Computed values

K2IrBr6 (space group Fm-3m)
functional: r2SCAN+rVV10
magnetic polarization J: 0.044 T
DOS spin polarization at E<sub>F</sub>: -99 %

Y<sub>2</sub>Zr<sub>2</sub>O<sub>5</sub>S<sub>2</sub> (space group I4/mmm)
functional: r2SCAN shifted to the HSE06 gap
direct absorption onset at α = 1 μm⁻¹: 4.07 eV
calculated absorption onset relative to the band gap: 0.68 eV
direct absorption onset at α = 10 μm⁻¹: 4.84 eV
absorption coefficient at 589 nm from direct transitions: 0.00 per μm
photovoltaic efficiency limit of a 0.5 μm film from direct optical transitions: 1.0 %

NiFe<sub>2</sub>I<sub>6</sub>Br<sub>2</sub> (space group P-3)
functional: r2SCAN+U+rVV10
local magnetic moment on Ni: -1.47 μB
local magnetic moment on Fe: 3.74 μB
local magnetic moment on I: 0.08 μB
local magnetic moment on Br: 0.17 μB

Li2Nb4O11 (space group C2/m)
functional: r2SCAN+rVV10
electric field gradient (EFG) V<sub>zz</sub> at lithium nuclei: 0.142 ×10²¹ V/m²
electric field gradient asymmetry η at the lithium nucleus: 0.28
absolute value of eQV_zz/h at the lithium nucleus: 0.138 MHz
maximum lithium nuclear quadrupole resonance (NQR) frequency: 0.070 MHz